According to r2SCAN+D4, C2N2S3 [Pnma] has a calculated band gap of 2.7 eV. At the hybrid DFT (HSE06) level, RbAsF6 [R-3] shows a calculated band gap of 8.3 eV.